Calculated properties

Q: What does PBE give for Cd2Zn4S3Te3 in Cm (biaxially strained by +3% in the (001) plane, cell otherwise fixed)?
A: The strain energy E_s is 15.35 meV/atom and the half-trace of the in-plane stress tensor (compression negative) is 2.886 GPa.

Q: What does MACE-MPA-0 (machine-learned potential) give for Ta4Mo2RuCo in R-3m (biaxially strained by +2% in the (0001) plane, cell otherwise fixed)?
A: The strain energy E_s is 23.27 meV/atom and the half-trace of the in-plane stress tensor (compression negative) is 11.10 GPa.

Q: What does PBEsol give for CdS in P63mc (ε_[0001] = -1.5%, uniaxial)?
A: The strain energy E_s is 1.282 meV/atom and the uniaxial stress σ (positive in tension) is -1.016 GPa.

Q: What does PET-OMat-S (machine-learned potential) give for a two-dimensional crystal of ZrTiSeS3O2 (+1% in-plane biaxial strain)?
A: The strain energy E_s is 1.441 meV/atom and the average in-plane stress σ_2D (+ tensile, − compressive) is 1.059 N/m.

Task: estimate the CHGNet 0.3.0+D3(BJ) (machine-learned potential) result for GeSi2O6 in C2 (-0.5% biaxial strain in the (001) plane).
Answer: strain energy E_s 0.099 meV/atom and half-trace of the in-plane stress tensor (compression negative) -0.237 GPa

Q: What does PET-MAD-S 1.6 (machine-learned potential) give for a two-dimensional crystal of TaTeSe (+2.4% in-plane uniaxial strain perpendicular to the shortest lattice vector)?
A: The strain energy E_s is 3.753 meV/atom and the in-plane uniaxial stress (+ tensile, − compressive) is 1.375 N/m.

Q: What does PET-MAD-S 1.6 (machine-learned potential) give for InGa2N3 in P63mc ((0001) biaxial strain, ε = -1%)?
A: The strain energy E_s is 2.886 meV/atom and the half-trace of the in-plane stress tensor (compression negative) is -3.660 GPa.

Q: What does PET-OMAD-S (machine-learned potential) give for YSc2In2N5 in R3m (uniaxially strained by +1.5% along [11-20], zero transverse strain)?
A: The strain energy E_s is 2.853 meV/atom and the uniaxial stress σ (positive in tension) is 4.925 GPa.

Q: What does PET-OMAD-S (machine-learned potential) give for MoReS2Te2 in Imm2 (-1.5% biaxial strain in the (001) plane)?
A: The strain energy E_s is 3.052 meV/atom and the half-trace of the in-plane stress tensor (compression negative) is -1.637 GPa.

Q: What does MACE-MPA-0 (machine-learned potential) give for KBiZr2O6 in Pmm2 (uniaxially strained by +3.6% along [010], zero transverse strain)?
A: The strain energy E_s is 11.22 meV/atom and the uniaxial stress σ (positive in tension) is 6.178 GPa.

Task: estimate the PET-OMAD-S (machine-learned potential) result for LuTa3O9 in P21/m (biaxially strained by -2.25% in the (100) plane, cell otherwise fixed).
Answer: strain energy E_s 11.25 meV/atom and half-trace of the in-plane stress tensor (compression negative) -6.888 GPa

Q: What does r²SCAN give for HgZnSeTe in R3m (ε_[11-20] = +2%, uniaxial)?
A: The strain energy E_s is 1.842 meV/atom and the uniaxial stress σ (positive in tension) is 1.010 GPa.

Task: estimate the PBEsol result for quartz (SiO2) in P3221 ((11-20) biaxial strain, ε = +1.5%).
Answer: strain energy E_s 1.342 meV/atom and half-trace of the in-plane stress tensor (compression negative) 1.318 GPa

Task: estimate the PET-OMAD-S+D3(BJ) (machine-learned potential) result for Cd3AlGaSnO8 in Cm ((010) biaxial strain, ε = -2%).
Answer: strain energy E_s 6.943 meV/atom and half-trace of the in-plane stress tensor (compression negative) -4.417 GPa

Task: estimate the EAM (force field) result for MoCoNiCu in I-4m2 ([110], [001] shear strain component = +1.5%).
Answer: strain energy E_s 0.631 meV/atom and σ_shear 1.094 GPa

Task: estimate the PET-OMAD-S (machine-learned potential) result for Ge2SiN4 in I-42d (biaxially strained by -2.25% in the (100) plane, cell otherwise fixed).
Answer: strain energy E_s 16.73 meV/atom and half-trace of the in-plane stress tensor (compression negative) -11.32 GPa